According to r2SCAN, Y6Al2Sb (Immm) has an Y spin moment magnitude (with SOC) of 0.22 Bohr magnetons.